Calculated properties

HgPt2Se3 [P-3m1], (0001) surface by r2SCAN+rVV10 => ionization energy 5.3 eV
Be2PdSe3 [P42/mmc], (116) surface by r2SCAN => ionization energy 6.0 eV
SeO2 [P21], (10-1) surface by r2SCAN+rVV10 => ionization energy 7.8 eV
hexagonal CaZrO₂ [P6₃/mmc, #194], (101̄1) surface by r2SCAN => ionization energy 2.7 eV
orthorhombic SiC [Pbca, #61], (610) surface by r2SCAN => ionization energy 5.7 eV; vs expt.: SiC (phase not stated): ionisation energy = 6.46 eV (p-type; sum of electron affinity and band gap)
Ba4PtBi2 [I-42d], (100) surface by r2SCAN+rVV10 => ionization energy 3.2 eV
tetragonal MgMnS₂ [P4̄m2, #115], (112) surface by r2SCAN => ionization energy 5.9 eV
Al4SiTe4 [I-4], (110) surface by r2SCAN => ionization energy 5.5 eV
rhombohedral NdOF [R-3m], (0001) surface by r2SCAN+rVV10 (remark: 4f levels left out) => ionization energy 6.3 eV
orthorhombic CdTiO₃ [Pnma, #62], (120) surface by r2SCAN => ionization energy 7.2 eV
orthorhombic CsPdH₃ [Immm, #71], (001) surface by r2SCAN+rVV10 => ionization energy 4.5 eV
trigonal HgAs₂O₆ [P3̄1m, #162], (101̄2) surface by r2SCAN => ionization energy 7.6 eV
InGaO₃ II, (101̄0) surface by r2SCAN => ionization energy 6.2 eV
Cs2MgHgBr6 [Fm-3m], (210) surface by r2SCAN+rVV10 => ionization energy 6.7 eV
β-PbO [Pbcm, #57], (100) surface by r2SCAN => ionization energy 4.9 eV
γ-GeTe [Pnma], (100) surface by r2SCAN+rVV10 => ionization energy 4.2 eV
O3-type NaCoO₂, (101̄4) surface, ISPIN = 1 by r2SCAN+U => ionization energy 4.4 eV
rhombohedral ordered Ga₀.₂Al₀.₈Sb [R3m, #160], (112̄0) surface by r2SCAN+rVV10 => ionization energy 5.0 eV
orthorhombic LiNbMoO₆ [Pbcn, #60], (010) surface by r2SCAN => ionization energy 8.1 eV
Zn2GaO2N [P63mc], (10-10) surface by r2SCAN => ionization energy 5.2 eV
Cs2Se2S [Pmn21], (110) surface by r2SCAN => ionization energy 3.8 eV
rhombohedral Cs₂NaCoPd₃Te₆ [R3̄m, #166], (0001) surface, ISPIN = 1 by r2SCAN => ionization energy 2.8 eV
orthorhombic BePtS [Pca2₁, #29], (010) surface by r2SCAN => ionization energy 4.9 eV
trigonal Li₂MgSi₄Se₂S₂ [P3̄m1, #164], (0001) surface by r2SCAN+rVV10 => ionization energy 3.5 eV
orthorhombic NiPtO₃ [Pna2₁, #33], (010) surface by r2SCAN+U => ionization energy 6.6 eV
hexagonal Li₄Ca(O₂)₃ [P6̄c2, #188], (0001) surface by r2SCAN+rVV10 => ionization energy 3.9 eV
tetragonal ordered GaSb₀.₇₅As₀.₂₅ [I4̄2m, #121], (102) surface by r2SCAN+rVV10 => ionization energy 4.8 eV
monoclinic NiGeO₃ [C2/m, #12], (100) surface by r2SCAN+U => ionization energy 6.9 eV
monoclinic ZnAs₂, (100) surface by r2SCAN => ionization energy 4.6 eV
CdI2-type SiS₂, (0001) surface by r2SCAN+D4 => ionization energy 6.8 eV
orthorhombic Si₂(CN₂)N₂ [Aea2, #41], (100) surface by r2SCAN+rVV10 => ionization energy 6.8 eV
orthorhombic LiAl₂TaN₄ [Pmn2₁, #31], (110) surface by r2SCAN => ionization energy 5.6 eV